Computed values

methylated amorphous SiO2 with 2.8 Si-CH3/nm² and 1.4 OH/nm² (model of SiOCH), tricarbonyl(trimethylenemethane)ruthenium adsorbed on a full inhibitor layer of pivalic acid (bound by tBuCOOH + OH* → C5H9O2* + H2O; 0.7 per nm²), 1.45 nm² supercell, gas pressure 10 Pa; transition-state theory on optB88-vdW//r2SCAN+rVV10 (remark: not checked against measurements; one patch of a glass that a learned potential made; the slab may have a lower form; with estimated vibrations); log10 θ_mol,eq (fractional, non-reactive) at 250 °C -7.2